{"compound": "ordered HgAl0.5In1.5Se4", "space_group": "C2", "method": "PBE+D3", "remark": "doubtful: it includes the strain energy of another functional's geometry", "E_mix (ref. HgIn2Se4 and HgAl2Se4, both I-4) [meV per atom]": 3.395}